First-principles data

tetragonal YScN2 in P4/mmm, #123 by DFT-r2SCAN (remark: without LO-TO splitting) => highest-frequency Γ mode without LO–TO splitting 530 cm^-1